cadmium zinc oxide (CdZnO2) [R3m], (11-20) face, 8.4 Å film
functional: DFT-PBEsol
mean nearest-neighbour (NN) spacing: 1.975 Å
film thickness (nucleus to nucleus): 7.158 Å
shortest interatomic contact: 1.858 Å